DFT results

Q: What does DFT-PBEsol give for O atoms randomly occupying interstitial sites in trinickel aluminide (Ni3Al) in Pm-3m, cubic (2.9 per 100 lattice sites, begun with parallel moments)?
A: The typical O–O nearest-neighbor distance is 4.77 Å, the typical separation of O from its nearest Al neighbour is 1.91 Å, the typical separation of O from its nearest Ni neighbour is 1.90 Å, the typical Al–Al nearest-neighbor distance is 3.48 Å, the typical separation of Al from its nearest Ni neighbour is 2.44 Å and the typical Ni–Ni nearest-neighbor distance is 2.47 Å.